Calculated properties

Y2Ge2O7 (yttrium digermanate) [C2/m, No. 12]; AM05; formation energy -2.54 eV/atom
Mo3NbS8 [Cm, No. 8], two-dimensional (2D) nanosheet, layer number N = 1; r2SCAN+D3(BJ); formation energy -1.03 eV/atom
A15 Nb3Te; AM05; formation energy -0.25 eV/atom
PPd4 [I4_1/a, No. 88]; MACE-MPA-0 (machine-learned potential); formation energy -0.39 eV/atom
ReSeTe [P-1], sheet, 1 layer; MS-B86bl (remark: doubtful: it includes the strain energy of another functional's geometry); formation energy -0.23 eV/atom
Ag3Cu3NiZn [Amm2, No. 38]; r2SCAN meta-GGA; formation energy 0.10 eV/atom
TaRu3Ge2 [P4/mmm]; rev-vdW-DF2 (remark: doubtful: it includes the strain energy of another functional's geometry); formation energy -0.19 eV/atom
Ag2AuBa4 [C2/m, No. 12]; DFT (PBEsol); formation energy -0.33 eV/atom
Au2GaSrZn [I-4m2, No. 119]; DFT (PBEsol); formation energy -0.55 eV/atom
Pb4Se5Sn [C2/m, No. 12]; r2SCAN meta-GGA; formation energy -0.63 eV/atom
NbS2 [P-6m2]; r2SCAN+D3(BJ); formation energy -1.28 eV/atom [observed: NbS2 (phase not stated): formation enthalpy -356 kJ/mol (298.15 K)]
ThZn4 [I4/mmm, No. 139]; optPBE-vdW (remark: doubtful: it includes the strain energy of another functional's geometry); formation energy -0.29 eV/atom
LiNb3O12Sr4 [Im-3m, No. 229]; r2SCAN meta-GGA; formation energy -3.14 eV/atom
C4Mo2SiTi [P3m1, No. 156]; DFT (PBEsol); formation energy 0.19 eV/atom
BaBi3 [Pm-3m]; r2SCAN+rVV10 (remark: doubtful: it includes the strain energy of another functional's geometry); formation energy -0.54 eV/atom
Os2U [P6_3/mmc, No. 194]; DFT (PBEsol); formation energy -0.03 eV/atom
In2Ga2BAs5 [I-4m2]; DFT-LDA (remark: doubtful: it includes the strain energy of another functional's geometry); formation energy -0.04 eV/atom
Pt3S4Se4V [Pm, No. 6], two-dimensional (2D) nanosheet, layer number N = 1; vdW-DF (remark: doubtful: it includes the strain energy of another functional's geometry); formation energy -0.33 eV/atom
LaPS [Pnma, No. 62]; PET-OMat-S (machine-learned potential); formation energy -1.67 eV/atom
Cd3Hg2S4Se [I-4m2, No. 119]; DFT (PBEsol); formation energy -0.46 eV/atom
Al2As5BIn2 [Cm, No. 8]; PET-OMat-S+D3(BJ) (machine-learned potential); formation energy -0.12 eV/atom
CoMoNi2 [I4/mmm, No. 139]; mBEEF (remark: doubtful: it includes the strain energy of another functional's geometry); formation energy 0.04 eV/atom
Cl6RbV [C2/m, No. 12]; TM (remark: doubtful: it includes the strain energy of another functional's geometry); formation energy -1.36 eV/atom
InGa3P2As2 [Cm]; MACE-MPA-0+D3(BJ) (machine-learned potential); formation energy -0.29 eV/atom